formula  case  functional  remark  result
a-In-Zn-O (cation ratio In:Zn = 1:3)  O atom (bonded to 4 Zn; 3.45 Å from the defect) at an O vacancy holding one H (charge -1; as H on metal; the missing O was bonded to 1 In and 3 Zn; nearest metals Zn at 1.9 Å, Zn at 2.0 Å, Zn at 2.1 Å, In at 2.1 Å and Zn at 3.0 Å)  LAK on r2SCAN geometries  such values missed their lab check; a learned potential made the glass; it may ionize in a larger cell; metals trap two of the electrons, and in HSE06 such forms are almost never as stable as charge +1  ¹⁷O C_Q 2.27 MHz
a-In-Zn-O (cation ratio In:Zn = 2:1)  O atom (bonded to 3 In at 2.12 to 2.23 Å), defect-free, quenched sample 1  HSE06 on r2SCAN geometries  such values missed their lab check; a learned potential made the glass  ¹⁷O C_Q 4.16 MHz
amorphous InGaZnO_x (In/Ga/Zn molar ratio 1/3/2)  O atom (bonded to 2 Ga and 1 Zn at 1.81 to 2.02 Å) (the higher in coupling of 2 such), defect-free, quenched sample 5  r2SCAN with semicore states  such values missed their lab check; a learned potential made the glass  ¹⁷O C_Q 5.53 MHz
amorphous InGaZnO4 (cooled at 270 K/ps)  O atom (bonded to 3 In and 1 Ga; 2.95 Å from the defect) at an O vacancy (charge 0; the missing O was bonded to 1 In, 1 Ga and 1 Zn; nearest metals Zn at 1.3 Å, Ga at 2.0 Å, In at 2.4 Å, Ga at 3.2 Å and Ga at 3.5 Å)  DFT (r2SCAN)  such values missed their lab check; a learned potential made the glass  ¹⁷O C_Q -2.14 MHz; electric field gradient asymmetry parameter 0.79
amorphous InGaZnO_x (In/Ga/Zn molar ratio 3/1/1)  O atom (bonded to 4 In; 3.93 Å from the defect) at interstitial H (charge +1; as a hydroxyl; nearest metals In at 2.6 Å, In at 2.7 Å, Zn at 2.9 Å, In at 2.9 Å and In at 3.1 Å)  HSE06 on r2SCAN geometries  such values missed their lab check; a learned potential made the glass  ¹⁷O C_Q 2.56 MHz
amorphous InGaZnO_x (In/Ga/Zn molar ratio 1/1/4)  O atom (bonded to 1 In and 3 Zn; 2.54 Å from the defect) at interstitial H (charge -1; as H on metal; nearest metals Zn at 1.7 Å, In at 2.0 Å, Zn at 2.4 Å, Zn at 3.1 Å and Ga at 3.3 Å)  HSE06 on r2SCAN geometries  such values missed their lab check; a learned potential made the glass; usually not the lowest form at this charge  ¹⁷O C_Q 2.48 MHz
amorphous In-Ga-Zn oxide (In:Ga:Zn = 4:2:3)  O atom (bonded to 4 In; 3.95 Å from the defect) at an O vacancy holding one H (charge -1; as H on metal; the missing O was bonded to 1 In, 1 Ga and 2 Zn; nearest metals Ga at 1.7 Å, Zn at 2.1 Å, In at 2.5 Å, Zn at 2.9 Å and Zn at 3.5 Å)  HSE06 on r2SCAN geometries  such values missed their lab check; a learned potential made the glass; it may ionize in a larger cell; metals trap two of the electrons, and in HSE06 such forms are almost never as stable as charge +1  ¹⁷O C_Q 2.25 MHz
amorphous InGaZnO_x (In/Ga/Zn molar ratio 3/1/2)  O atom (bonded to 4 In at 2.10 to 2.22 Å), defect-free, quenched sample 1  HSE06 on r2SCAN geometries  such values missed their lab check; a learned potential made the glass  ¹⁷O C_Q -1.91 MHz
a-In-Ga-O (cation ratio In:Ga = 1:5)  O atom (bonded to 2 In and 1 Ga; 2.81 Å from the defect) at an O vacancy holding one H (charge -1; as H on metal; the missing O was bonded to 1 In and 3 Ga; nearest metals Ga at 1.5 Å, Ga at 2.1 Å, Ga at 2.1 Å, In at 2.3 Å and In at 3.5 Å)  DFT (r2SCAN)  such values missed their lab check; a learned potential made the glass; metals trap two of the electrons, and in HSE06 such forms are almost never as stable as charge +1  ¹⁷O C_Q 4.84 MHz; electric field gradient asymmetry parameter 0.39
amorphous InGaZnO_x (In/Ga/Zn molar ratio 2/1/3)  O atom (bonded to 1 Ga and 3 Zn; 2.81 Å from the defect) at an O vacancy (charge +2; the missing O was bonded to 1 In, 1 Ga and 2 Zn; nearest metals Zn at 1.8 Å, In at 2.1 Å, Zn at 2.5 Å, Ga at 2.7 Å and Zn at 3.1 Å)  LAK on r2SCAN geometries  such values missed their lab check; a learned potential made the glass; includes a lasting rearrangement of the glass  ¹⁷O C_Q 2.85 MHz
amorphous InGaZnO_x (In/Ga/Zn molar ratio 1/1/2)  O atom (bonded to 1 In, 1 Ga and 1 Zn; 2.97 Å from the defect) at interstitial H (charge -1; as a hydroxyl; nearest metals Zn at 2.5 Å, Zn at 2.5 Å, Zn at 2.6 Å, Ga at 2.7 Å and In at 2.8 Å)  DFT (r2SCAN)  such values missed their lab check; a learned potential made the glass; metals trap two of the electrons, and in HSE06 such forms are almost never as stable as charge +1; includes a lasting rearrangement of the glass  ¹⁷O C_Q 4.92 MHz; electric field gradient asymmetry parameter 0.22
amorphous InGaZnO_x (In/Ga/Zn molar ratio 5/1/6)  O atom (bonded to 1 In and 2 Zn; to 1 In and 3 Zn without the defect; 2.78 Å from the defect) at interstitial H (charge -1; as H on metal; nearest metals Zn at 1.7 Å, Zn at 1.8 Å, In at 2.6 Å, In at 2.9 Å and Ga at 3.0 Å)  DFT (r2SCAN)  such values missed their lab check; a learned potential made the glass; usually not the lowest form at this charge; the sign means little, as η is near 1  ¹⁷O C_Q 5.06 MHz; electric field gradient asymmetry parameter 0.96
amorphous InGaZnO_x (In/Ga/Zn molar ratio 2/3/1)  O atom (bonded to 1 In and 2 Ga; 3.28 Å from the defect) at interstitial H (charge +1; as a hydroxyl; nearest metals Ga at 2.4 Å, Ga at 2.5 Å, Ga at 2.8 Å, Ga at 2.8 Å and In at 3.2 Å)  HSE06 on r2SCAN geometries  such values missed their lab check; a learned potential made the glass  ¹⁷O C_Q 5.30 MHz
amorphous In-Ga-Zn oxide (In:Ga:Zn = 4:1:1)  O atom (bonded to 4 In at 2.09 to 2.46 Å), defect-free, quenched sample 3  LAK on r2SCAN geometries  such values missed their lab check; a learned potential made the glass  ¹⁷O C_Q 3.36 MHz
amorphous InGaZnO_x (In/Ga/Zn molar ratio 2/1/1)  O atom (bonded to 3 In; 3.43 Å from the defect) at an O vacancy holding one H (charge +1; as H on metal; the missing O was bonded to 2 In, 1 Ga and 1 Zn; nearest metals In at 2.1 Å, Zn at 2.2 Å, In at 2.2 Å, Ga at 2.5 Å and Zn at 3.0 Å)  HSE06 on r2SCAN geometries  such values missed their lab check; a learned potential made the glass  ¹⁷O C_Q 4.45 MHz
amorphous In-Zn oxide (In:Zn = 1:1)  O atom (bonded to 1 In and 3 Zn; 3.61 Å from the defect) at interstitial H (charge -1; as a hydroxyl; nearest metals Zn at 2.5 Å, In at 2.6 Å, In at 2.7 Å, Zn at 2.8 Å and In at 2.8 Å)  LAK on r2SCAN geometries  such values missed their lab check; a learned potential made the glass; it may ionize in a larger cell; metals trap two of the electrons, and in HSE06 such forms are almost never as stable as charge +1; includes a lasting rearrangement of the glass  ¹⁷O C_Q -2.58 MHz